P_Si + H near the 4H-SiC/SiO2 interface (polar faces), 5.8 Å deep in 4H-SiC, interface 1, Si-face (0001) 4H-SiC/SiO2 by HSE (remark: one site in one model; not checked against measurements) → E_bind of H (isolated-atom reference, positive = stable against loss of the atom), same charge +1 with and without the atom -0.79 eV
oxygen vacancy with an added hydrogen atom near the interface of SiO2 deposited on the polar faces of GaN, GaN(0001)/a-SiO2, Ga face, interface 1, distance 1.2 Å into a-SiO2 by HSE (remark: one site in one model; not checked against measurements) → E_bind of H (isolated-atom reference, positive = stable against loss of the atom), same charge 0 with and without the atom 2.37 eV
N_O + H near the interface of amorphous SiO2 on amorphous InGaZnO4, a-InGaZnO4 side of interface 2, d = 6.3 Å by r²SCAN (remark: one site in one model; not checked against measurements) → E_bind of H (isolated-atom reference, positive = stable against loss of the atom), same charge 0 with and without the atom 4.28 eV, binding energy Eb referenced to an isolated H atom, positive for a bound state, for the Fermi level at the conduction band minimum of amorphous InGaZnO4 4.06 eV
Ga DB (N_3 back-bonds) with added H, Si3N4 on polar GaN, near-interface, in the GaN, 0.6 Å away from interface 1 with Si3N4, gallium face (0001) by HSE (remark: one site in one model; the defect moves or rebonds away from this site; a lower structure may be missing; not checked against measurements) → H removal energy referenced to the free atom at EF = Ev + Eg of GaN (positive if bound) 2.49 eV